DFT results

B2 Ru5 Sc1 Y2 (P4/mbm) by r²SCAN -> width of hyperbolic range 0.00 eV, mean interband ε2 from 800 to 2500 nm 47